Simulation summary

tetragonal (P42/nmc) ZrO2 with La on 9.38% of the cation sites and V on 9.38% of the cation sites, stress-free, one quasi-random Zr26La3V3O64 cell
functional: r2SCAN
remark: the same calculation in r2SCAN+rVV10 missed its lab check; the tetragonal cell is distorted, and is tetragonal only on average
tr(ε^S)/3 (static, relative): 36.0
lowest principal low-frequency permittivity at constant strain, electronic plus ionic: 25.6
middle principal static relative permittivity at fixed strain: 37.3
largest principal static dielectric constant at fixed strain: 45.3

Hf0.75Zr0.25O2:Mg (Pca2₁, 6.25% cation-site substitution, 3.12% of O sites vacant for charge balance), zero stress, one Hf23Zr7Mg2O62 special quasirandom structure (SQS)
functional: r²SCAN+rVV10
tr(ε^S)/3 (static, relative): 21.6
static relative permittivity εr along the long axis a at constant strain: 18.9
static relative permittivity εr along the b axis at constant strain: 22.4
εc at fixed strain (static, polar axis): 23.5

Ca-doped, O-deficient Pca2_1 HfO2 with Ca on 3.12% of cation sites and O vacancies on 1.56% (charge-compensating) plus 3.12% (uncompensated) of the O sites, zero stress, one Hf31CaO61 special quasirandom structure (SQS)
functional: r²SCAN+rVV10
remark: not checked against measurements
tr(ε^S)/3 (static, relative): 21.2
average high-frequency dielectric constant ε∞: 5.02
static relative permittivity εr along the long axis a at constant strain: 18.9
static relative permittivity εr along the b axis at constant strain: 22.3
εc at fixed strain (static, polar axis): 22.2

ZrO2 in the tetragonal P42/nmc structure with Gd replacing 12.5% of the cations, charge-balanced by vacancies on 3.12% of the O sites, in-plane lattice fixed to the polar phase's (001) plane at +2% biaxial strain, most stable orientation of this phase, one Zr28Gd4O62 special quasirandom structure
functional: PBEsol
remark: the same calculation in r2SCAN+rVV10 missed its lab check; the tetragonal cell is distorted, and is tetragonal only on average
tr(ε^S)/3 (static, relative): 20.8
static permittivity normal to the film at fixed strain, with its fourfold axis in the film's plane: 22.4
lowest principal low-frequency permittivity at constant strain, electronic plus ionic: 17.5
middle principal static relative permittivity at fixed strain: 22.2
largest principal static dielectric constant at fixed strain: 22.8

Ba,W-codoped polar orthorhombic Hf0.5Zr0.5O2 (Pca2₁) with 6.25% Ba and 6.25% W on the cation sites, zero stress, one Hf14Zr14Ba2W2O64 special quasirandom structure (SQS)
functional: HSE06
tr(ε^S)/3 (static, relative): 30.7
static relative permittivity εr along the long axis a at constant strain: 22.6
static relative permittivity εr along the b axis at constant strain: 35.0
εc at fixed strain (static, polar axis): 34.5

(Mg, Nb) co-doped monoclinic ZrO2 (P21/c) with 6.25% Mg and 12.5% Nb on the cation sites, zero stress, one Zr26Nb4Mg2O64 special quasirandom structure (SQS)
functional: LDA
tr(ε^S)/3 (static, relative): 20.6
lowest principal low-frequency permittivity at constant strain, electronic plus ionic: 16.9
middle principal static relative permittivity at fixed strain: 21.5
largest principal static dielectric constant at fixed strain: 23.6

rutile-type TiO2 with 1 Dy on the Ti sublattice and 1 F on the O sublattice per 16-formula-unit cell, lowest-energy configuration found, relaxed at zero stress, space group Cm, ideal rutile axes a ≤ b, single domain, clamped, 0 K
functional: LDA
remark: the same calculation in r2SCAN+rVV10 missed its lab check; the rutile cell can't hold a distortion that may lower it; the cell is polar, so this may be a frozen ferroelectric's response; undoped rutile TiO2 comes out much too soft
⟨εs⟩: 154
static εr (E ∥ a): 111
static permittivity εb: 110
static dielectric constant along c: 241

vacancy-compensated Ho-doped HfO2 (monoclinic, P21/c) with 6.25% Ho on cation sites and 1.56% vacancies on O sites, zero stress, one Hf30Ho2O63 special quasirandom structure (SQS)
functional: r2SCAN
tr(ε^S)/3 (static, relative): 17.4
lowest principal low-frequency permittivity at constant strain, electronic plus ionic: 14.7
middle principal static relative permittivity at fixed strain: 17.9
largest principal static dielectric constant at fixed strain: 19.5

layer-doped t-ZrO2 (P42/nmc, Ce cation fraction 12.5%, adjacent cation planes parallel to the polar phase's bc plane filled in succession), supercell of Zr28Ce4O64, σij = 0 for all components
functional: HSE06
remark: the same calculation in r2SCAN+rVV10 missed its lab check
tr(ε^S)/3 (static, relative): 56.3
lowest principal low-frequency permittivity at constant strain, electronic plus ionic: 19.9
middle principal static relative permittivity at fixed strain: 74.2
largest principal static dielectric constant at fixed strain: 74.7

(Al, Mo) co-doped monoclinic HfO2 (P21/c) with 6.25% Al and 3.12% Mo on the cation sites, zero stress, one Hf29Al2MoO64 special quasirandom structure (SQS)
functional: LDA
tr(ε^S)/3 (static, relative): 18.2
lowest principal low-frequency permittivity at constant strain, electronic plus ionic: 14.9
middle principal static relative permittivity at fixed strain: 18.8
largest principal static dielectric constant at fixed strain: 20.9

perovskite BaTiO3 with 2 Na for Ba and 1 O vacancy in 8 formula units, lowest arrangement found, stress-free, space group Pm, pseudocubic axes a ≤ b ≤ c, single domain at 0 K and fixed strain
functional: PBEsol
remark: the same calculation in r2SCAN+rVV10 missed its lab check; a very soft mode makes the permittivity uncertain along one axis; the cell is polar, so this may be a frozen ferroelectric's response
⟨εs⟩: 161
static εr (E ∥ a): 398
static permittivity εb: 56.6
static dielectric constant along c: 28.6

Sc+P co-substituted Hf0.5Zr0.5O2 with the tetragonal P42/nmc structure (cation-site fractions: 9.38% Sc, 9.38% P), zero stress, one Hf13Zr13Sc3P3O64 special quasirandom structure (SQS)
functional: r²SCAN+rVV10
remark: this method missed its lab check; the tetragonal cell is distorted, and is tetragonal only on average; the cell is held, and may deform if free
tr(ε^S)/3 (static, relative): 32.0
lowest principal low-frequency permittivity at constant strain, electronic plus ionic: 22.0
middle principal static relative permittivity at fixed strain: 30.2
largest principal static dielectric constant at fixed strain: 43.9

La,Cl-codoped t-Hf0.5Zr0.5O2 (P42/nmc) with 6.25% La on the cation sublattice and 3.12% Cl on the anion sublattice, zero stress, one Hf15Zr15La2O62Cl2 special quasirandom structure (SQS)
functional: HSE06
remark: the same calculation in r2SCAN+rVV10 missed its lab check; the tetragonal cell is distorted, and is tetragonal only on average
tr(ε^S)/3 (static, relative): 37.8
lowest principal low-frequency permittivity at constant strain, electronic plus ionic: 22.9
middle principal static relative permittivity at fixed strain: 28.7
largest principal static dielectric constant at fixed strain: 61.9

Al+Mo co-substituted Hf0.5Zr0.5O2 with the tetragonal P42/nmc structure (cation-site fractions: 12.5% Al, 6.25% Mo), zero stress, one Hf13Zr13Al4Mo2O64 special quasirandom structure (SQS)
functional: HSE06
remark: the same calculation in r2SCAN+rVV10 missed its lab check; the tetragonal cell is distorted, and is tetragonal only on average
tr(ε^S)/3 (static, relative): 28.6
lowest principal low-frequency permittivity at constant strain, electronic plus ionic: 18.2
middle principal static relative permittivity at fixed strain: 30.2
largest principal static dielectric constant at fixed strain: 37.3

Ga,P-codoped polar orthorhombic Hf0.5Zr0.5O2 (Pca2₁) with 6.25% Ga and 6.25% P on the cation sites, zero stress, one Hf14Zr14Ga2P2O64 special quasirandom structure (SQS)
functional: HSE06
tr(ε^S)/3 (static, relative): 23.5
static relative permittivity εr along the long axis a at constant strain: 19.6
static relative permittivity εr along the b axis at constant strain: 23.4
εc at fixed strain (static, polar axis): 27.6

(Y, Mo) co-doped monoclinic HfO2 (P21/c) with 12.5% Y and 6.25% Mo on the cation sites, zero stress, one Hf26Y4Mo2O64 special quasirandom structure (SQS)
functional: HSE06
tr(ε^S)/3 (static, relative): 19.1
lowest principal low-frequency permittivity at constant strain, electronic plus ionic: 15.1
middle principal static relative permittivity at fixed strain: 20.0
largest principal static dielectric constant at fixed strain: 22.3

HfO2:Be (Pca2₁, 3.12% cation-site substitution, 1.56% of O sites vacant for charge balance), (111) film, -2% biaxial strain, one Hf31BeO63 SQS
functional: r2SCAN
remark: not checked against measurements
tr(ε^S)/3 (static, relative): 20.2
εzz^S (static, z along the film normal): 22.0
average high-frequency dielectric constant ε∞: 4.65
static relative permittivity εr along the long axis a at constant strain: 18.0
static relative permittivity εr along the b axis at constant strain: 21.7
εc at fixed strain (static, polar axis): 21.0

Sr+W co-substituted ZrO2 with the tetragonal P42/nmc structure (cation-site fractions: 6.25% Sr, 6.25% W), zero stress, one Zr28Sr2W2O64 special quasirandom structure (SQS)
functional: r²SCAN+rVV10
remark: this method missed its lab check
tr(ε^S)/3 (static, relative): 40.7
lowest principal low-frequency permittivity at constant strain, electronic plus ionic: 23.3
middle principal static relative permittivity at fixed strain: 44.3
largest principal static dielectric constant at fixed strain: 54.5

monoclinic (P21/c) Hf0.5Zr0.5O2 with Sc on 12.5% of the cation sites and W on 6.25% of the cation sites, stress-free, one quasi-random Hf13Zr13Sc4W2O64 cell
functional: r²SCAN+rVV10
tr(ε^S)/3 (static, relative): 19.5
lowest principal low-frequency permittivity at constant strain, electronic plus ionic: 15.7
middle principal static relative permittivity at fixed strain: 20.4
largest principal static dielectric constant at fixed strain: 22.4

perovskite SrZrO3 with 1 Mg for Zr and 1 W for Zr in 8 formula units, lowest arrangement found, stress-free, space group P-1, pseudocubic axes a ≤ b ≤ c, single domain at 0 K and fixed strain
functional: r²SCAN+rVV10 with PBEsol's Born charges and ε∞
remark: this method missed its lab check
⟨εs⟩: 42.9
static εr (E ∥ a): 48.0
static permittivity εb: 45.5
static dielectric constant along c: 35.2

polar orthorhombic (Pca21) HfO2 with Y on 9.38% of the cation sites and V on 9.38% of the cation sites, stress-free, one quasi-random Hf26Y3V3O64 cell
functional: HSE06
remark: the polar phase is strongly distorted; linear only in small fields; functionals disagree widely
tr(ε^S)/3 (static, relative): 28.8
static relative permittivity εr along the long axis a at constant strain: 23.2
static relative permittivity εr along the b axis at constant strain: 30.1
εc at fixed strain (static, polar axis): 33.1

Si+Ce co-substituted Hf0.5Zr0.5O2 with the tetragonal P42/nmc structure (cation-site fractions: 3.12% Si, 3.12% Ce), zero stress, one Hf15Zr15SiCeO64 special quasirandom structure (SQS)
functional: HSE06
remark: the same calculation in r2SCAN+rVV10 missed its lab check; the tetragonal cell is distorted, and is tetragonal only on average
tr(ε^S)/3 (static, relative): 29.1
lowest principal low-frequency permittivity at constant strain, electronic plus ionic: 19.3
middle principal static relative permittivity at fixed strain: 32.3
largest principal static dielectric constant at fixed strain: 35.8

P21/c monoclinic Hf0.5Zr0.5O2 with 6.25% Al and 3.12% Ti cation-site substitution and 1.56% compensating O-site vacancies, zero stress, one Zr15Hf14Al2TiO63 special quasirandom structure (SQS)
functional: r2SCAN
tr(ε^S)/3 (static, relative): 19.3
lowest principal low-frequency permittivity at constant strain, electronic plus ionic: 16.0
middle principal static relative permittivity at fixed strain: 19.8
largest principal static dielectric constant at fixed strain: 22.0

monoclinic ZrO2, space group P21/c, with Sn substituted on 6.25% of the cation sublattice, in-plane lattice fixed to the polar phase's (111) plane at +2% biaxial strain, most stable orientation of this phase, one Zr30Sn2O64 special quasirandom structure
functional: r²SCAN+rVV10
remark: not checked against measurements
tr(ε^S)/3 (static, relative): 20.9
out-of-plane static permittivity at fixed strain, long axis about 55° and twofold axis about 55° from the film normal, with the normal inside the obtuse monoclinic angle: 21.5
average high-frequency dielectric constant ε∞: 5.01
lowest principal low-frequency permittivity at constant strain, electronic plus ionic: 17.9
middle principal static relative permittivity at fixed strain: 21.8
largest principal static dielectric constant at fixed strain: 22.9

Sr+Nb co-substituted ZrO2 with the tetragonal P42/nmc structure (cation-site fractions: 3.12% Sr, 6.25% Nb), zero stress, one Zr29Nb2SrO64 special quasirandom structure (SQS)
functional: r²SCAN+rVV10
remark: this method missed its lab check
tr(ε^S)/3 (static, relative): 42.8
lowest principal low-frequency permittivity at constant strain, electronic plus ionic: 21.4
middle principal static relative permittivity at fixed strain: 48.3
largest principal static dielectric constant at fixed strain: 58.7

Hf0.75Zr0.25O2:Ga (Pca2₁, 12.5% cation-site substitution, 3.12% of O sites vacant for charge balance), zero stress, one Hf21Zr7Ga4O62 special quasirandom structure (SQS)
functional: r2SCAN
remark: the polar phase is strongly distorted
tr(ε^S)/3 (static, relative): 23.5
static relative permittivity εr along the long axis a at constant strain: 19.4
static relative permittivity εr along the b axis at constant strain: 24.7
εc at fixed strain (static, polar axis): 26.5

Sc+V co-substituted Hf0.5Zr0.5O2 with the tetragonal P42/nmc structure (cation-site fractions: 9.38% Sc, 9.38% V), zero stress, one Hf13Zr13Sc3V3O64 special quasirandom structure (SQS)
functional: r2SCAN
remark: the same calculation in r2SCAN+rVV10 missed its lab check; the tetragonal cell is distorted, and is tetragonal only on average
tr(ε^S)/3 (static, relative): 41.2
lowest principal low-frequency permittivity at constant strain, electronic plus ionic: 21.1
middle principal static relative permittivity at fixed strain: 48.1
largest principal static dielectric constant at fixed strain: 54.3

perovskite SrZrO3 with 1 Al_Zr and 1 Ta_Zr substitutions in 8 formula units, lowest-energy arrangement found, stress-free, space group P-1, pseudocubic axes with a ≤ b ≤ c, single domain at 0 K, clamped strain
functional: LDA
remark: the same calculation in r2SCAN+rVV10 missed its lab check
⟨εs⟩: 46.3
static εr (E ∥ a): 42.6
static permittivity εb: 47.8
static dielectric constant along c: 48.6

Mg,Mo-codoped polar orthorhombic ZrO2 (Pca2₁) with 6.25% Mg and 6.25% Mo on the cation sites, zero stress, one Zr28Mg2Mo2O64 special quasirandom structure (SQS)
functional: LDA
tr(ε^S)/3 (static, relative): 26.2
static relative permittivity εr along the long axis a at constant strain: 22.2
static relative permittivity εr along the b axis at constant strain: 28.0
εc at fixed strain (static, polar axis): 28.4

tetragonal (P42/nmc) Hf0.25Zr0.75O2 with Ga on 12.5% of the cation sites and compensating vacancies on 3.12% of the O sites, stress-free, one quasi-random Zr21Hf7Ga4O62 cell
functional: PBEsol
remark: the same calculation in r2SCAN+rVV10 missed its lab check; the tetragonal cell is distorted, and is tetragonal only on average
tr(ε^S)/3 (static, relative): 27.9
lowest principal low-frequency permittivity at constant strain, electronic plus ionic: 25.0
middle principal static relative permittivity at fixed strain: 28.3
largest principal static dielectric constant at fixed strain: 30.4

vacancy-compensated Sc-doped HfO2 (monoclinic, P21/c) with 12.5% Sc on cation sites and 3.12% vacancies on O sites, in-plane lattice fixed to the polar phase's (001) plane at 0% biaxial strain, most stable orientation of this phase, one Hf28Sc4O62 special quasirandom structure
functional: r2SCAN
remark: not checked against measurements
tr(ε^S)/3 (static, relative): 17.1
out-of-plane static permittivity at fixed strain, long axis along the film normal and twofold axis in plane: 15.2
average high-frequency dielectric constant ε∞: 4.49
lowest principal low-frequency permittivity at constant strain, electronic plus ionic: 14.7
middle principal static relative permittivity at fixed strain: 18.2
largest principal static dielectric constant at fixed strain: 18.5

monoclinic (P21/c) Hf0.5Zr0.5O2 with Sc on 6.25% of the cation sites and Cl on 3.12% of the anion sites, stress-free, one quasi-random Hf15Zr15Sc2O62Cl2 cell
functional: r²SCAN+rVV10
tr(ε^S)/3 (static, relative): 19.1
lowest principal low-frequency permittivity at constant strain, electronic plus ionic: 16.0
middle principal static relative permittivity at fixed strain: 20.1
largest principal static dielectric constant at fixed strain: 21.2